formula & space group & case & theory & result \\
\hline
Sr5Fe4WO15 & C2/m, #12 & - & r²SCAN+U & field gradient Vzz (W) -2.77 ×10²¹ V/m²; field gradient's asymmetry (W) 0.18 \\
CoPt5Sb & P4/mmm, #123 & Mössbauer hyperfine parameters of 121Sb & r2SCAN & isomer shift against InSb (Sb) 2.40 mm/s; quadrupole coupling (Sb) 1.42 mm/s; field gradient Vzz (Sb) -3.24 ×10²¹ V/m²; field gradient's asymmetry (Sb) 0.09 \\